{"compound": "Pb2Zn3S2Se3", "space_group": "Imm2, No. 44", "system": "in the Cd2Zn3S2Se3 lattice", "method": "PBEsol", "mean distance to the nearest neighbour [Å]": 2.434, "mean distance from the Pb site to its 4 nearest neighbours [Å]": 2.751}
{"compound": "RbSmO2", "space_group": "R-3m, No. 166", "system": "under uniaxial strain of +1.5% in the [0001] direction, other dimensions fixed", "method": "PBEsol", "mean distance to the nearest neighbour [Å]": 2.502, "shortest distance from Sm to its first shell of neighbours [Å]": 2.356, "longest distance from Sm to its first shell of neighbours [Å]": 2.356}
{"compound": "CoCr2Se4", "space_group": "C2/m, No. 12", "system": "(001) in-plane biaxial strain of +3%, no out-of-plane cell relaxation", "method": "PBEsol", "mean distance to the nearest neighbour [Å]": 2.469, "shortest distance from Se to its first shell of neighbours [Å]": 2.428, "longest distance from Se to its first shell of neighbours [Å]": 2.596}
{"compound": "ordered Ge0.4Sn0.6S1.2Se0.8", "space_group": "P3m1, No. 156", "system": "in the Ti2Sn3S6Se4 lattice", "method": "r2SCAN+D3(BJ)", "mean distance to the nearest neighbour [Å]": 2.553, "mean distance from the Ge site to its 6 nearest neighbours [Å]": 2.521}
{"compound": "trirutile-type MgBi2O6", "system": "(001) in-plane biaxial strain of +2%, no out-of-plane cell relaxation", "method": "r²SCAN", "mean distance to the nearest neighbour [Å]": 2.113, "shortest distance from Bi to its first shell of neighbours [Å]": 2.113, "longest distance from Bi to its first shell of neighbours [Å]": 2.149}
{"compound": "TlC4O2F2", "space_group": "P-1, No. 2", "system": "under uniaxial strain of +1.5% in the [010] direction, other dimensions fixed", "method": "r²SCAN", "mean distance to the nearest neighbour [Å]": 1.484, "shortest distance from Tl to its first shell of neighbours [Å]": 2.785, "longest distance from Tl to its first shell of neighbours [Å]": 3.302}
{"compound": "Sn7Se6Te", "space_group": "C2/m, No. 12", "system": "in the Ge7Se6Te lattice", "method": "r²SCAN", "mean distance to the nearest neighbour [Å]": 2.817, "mean distance from the Sn site to its 6 nearest neighbours [Å]": 2.838}
{"compound": "AgMnTiSe4", "space_group": "C2/m", "system": "on the lattice of AgMnTiS4", "method": "PBEsol", "mean distance to the nearest neighbour [Å]": 2.382, "mean distance from the Se site to its 4 nearest neighbours [Å]": 2.405}